HSE06 predicts that C31H26N2O4S2 (space group #1) has a computed bandgap of 1.70 eV. r2SCAN gives TiTaNb14 (space group #65) a DOS(EF) (with SOC) of 1.43 per eV per atom and an E_coh (SOC) of 6.31 eV atom⁻¹.